compound, symmetry, method, remark, energy of mixing from PdPBr and PdAsBr in the P212121 structure [meV/atom]
Pd4As3PBr4, P1, GGA-PBEsol, doubtful: it includes the strain energy of another functional's geometry, 9.290